complex of one oxygen vacancy and one added nitrogen atom near the boundary between an amorphous Al2O3 film and bixbyite-phase In2O3(001), 1.2 Å into the a-Al2O3 from interface 1 by TASK (remark: one site in one model; the passivant doesn't stay bonded at the defect; includes a wider rearrangement of the stack; the same calculation in HSE06 missed its lab check) -> +5/+4 transition level above the VBM of bixbyite In2O3 0.56 eV